Fe3PtSi4 (space group R3) | r²SCAN | magnetic moment: 0.26 μB per atom
Sn2H2Cl4 (space group P21/c), at 0.5 GPa | rVV10 | hole mass (harmonic mean over directions): 1.590 m_e
MgZrIn (space group P4/nmm) | PET-MAD-S 1.6 (machine-learned potential) | shear modulus (Hill average): 22.99 GPa | Young's modulus (Hill average): 60.46 GPa | elastic constant C11: 95.62 GPa | elastic constant C12: 24.84 GPa | elastic constant C13: 39.49 GPa | elastic constant C33: 91.39 GPa
Ba2WTiO6 (space group Fm-3m) | r²SCAN | density of states within about 0.2 eV of the Fermi level: 0.294 states/eV per atom
Cd2Hg3S2Se3 (space group Cm), -3.6% biaxial strain in the (100) plane | B1WC | theoretical band gap: 0.46 eV
SO2 (space group P21), at 0.5 GPa | HSE06+BSE | binding energy of the lowest direct exciton: 3.675 eV | energy of the lowest bright exciton: 1.243 eV
Cs3RbO2 (space group P-4m2) | SCAN+rVV10 | volume: 29.1 Å³ per atom
SnGeSeTe (space group R3m), -1% biaxial strain in the (10-10) plane | r²SCAN | energy relative to the unstrained cell: 1.116 meV/atom | mean in-plane stress, positive in tension: -0.573 GPa
Pb3Si3N8 (space group P-6), +1.6% biaxial strain in the (0001) plane | PET-MAD-S 1.6 (machine-learned potential) | volume: 14.3 Å³ per atom
ZrTiPd2 (space group P4/mmm), -1.5% biaxial strain in the (001) plane | LAK | volume: 17.7 Å³ per atom
Cu2AuSn (space group R3m), at 2.5 GPa | optB88-vdW | density of states within about 0.2 eV of the Fermi level: 0.240 states/eV per atom
Fe2B (space group I4/mcm), +1.2% biaxial strain in the (001) plane | GGA-PBEsol | energy relative to the unstrained cell: 4.215 meV/atom | mean in-plane stress, positive in tension: 6.533 GPa